First-principles data

Task: estimate the DD-RSH-CAM result for interstitial Na in BN [F-43m] (remark: this charge state isn't settled).
Answer: distance from the Na atom to its nearest neighbour, B (charge -1) 1.80 Å